## BiGe2SbS5, two-dimensional crystal
HSEsol results
remark: doubtful
ionization energy: 5.95 eV